1. Al3B2As5 (#44): PET-OMat-S+D3(BJ) (machine-learned potential) mean atomic volume 19 Å³ per atom
2. CaTl3 (#221), neutral antisite Tl on the Ca sublattice (TlCa), 32-atom supercell, Ca-rich conditions: r2SCAN meta-GGA energy of formation 1.8 eV
3. LaRuGe(100) slab (#129), thickness t = 8.6 Å: HSE06 hybrid DFT mean density of states in a window of roughly ±0.2 eV centred on EF 0.301 states/eV per atom
4. Fe6Al2B (#189): DFT (PBEsol) mean density of states in a window of roughly ±0.4 eV centred on EF 0.727 states/eV per atom, DOS spin polarization near EF -28.69 %, largest local spin magnetic moment μ_spin 2.218 μB
5. Al7P3As3Sb (#44), neutral As-site vacancy (VAs) (site 3 of 3), 28-atom cell, chemical potentials of the pure elements: HSE06 hybrid DFT (remark: doubtful: it includes the strain energy of another functional's geometry) energy of formation 4.4 eV
6. Ga4BAs5 (R3m), neutral Ga-on-B antisite, 70-atom cell: HSE12s calculated maximum bandgap in the neighbourhood of the Fermi energy 0.801 eV, calculated HOMO-LUMO gap 0.801 eV
7. CaTaNO2(100) slab (#140), thickness t = 5.4 Å: r²SCAN+D3(BJ) E_vac − E_CBM 2.5 eV
8. SrAu2Ga2 (P4/nmm): HSE06 hybrid DFT mean density of states in a window of roughly ±0.4 eV centred on EF 0.383 states/eV per atom